Simulation summary

formula & system & method & electron affinity [eV] & measured \\
\hline
(1 1 0) gamma-CuI surface & film 6.3 angstroms in thickness & HSE06 & 3.67 & CuI (F-43m): electron affinity = 3 eV \\